DFT results

[HSE06 hybrid DFT] monoclinic zirconium dioxide, carbon–aluminum complex (C_O–Al_Zr), charge +2, spin 1/2, on the O site with 3 Zr at a mean 2.09 Å, about C1 symmetry, nucleus: Zr with 6 O at 2.02 to 2.29 Å and 1 C at 2.63 Å, 2.63 Å from the atom with the most spin: ⁹¹Zr quadrupole coupling constant C_Q = 51.9 MHz, electric field gradient asymmetry parameter = 0.31, Voronoi spin population of the atom = 0.119 electrons, net s-electron spin within the atom's projector augmented-wave sphere = 0.008 electrons, integrated p spin density inside the atomic PAW sphere = 0.003 electrons, d-orbital spin population in the atom's PAW sphere = 0.069 electrons
[HSE06 hybrid DFT] HZO (space group Pc), oxygen–tungsten complex (O_i–W_Hf), polar orthorhombic phase, Hf and Zr in alternate (001) planes, charge -1, spin 1/2, about C1 symmetry, nucleus: Zr with 7 O at 2.05 to 2.28 Å, 3.48 Å from the atom with the most spin (remark: not checked against measurements): ⁹¹Zr quadrupole coupling constant C_Q = -34.7 MHz, electric field gradient asymmetry parameter = 0.44